compound & space group & method & remark & highest Γ-point phonon frequency [cm^-1] \\
\hline
Na$_{3}$Pd & I4/mmm, no. 139 & DFT-PBEsol & without LO-TO splitting & 174 \\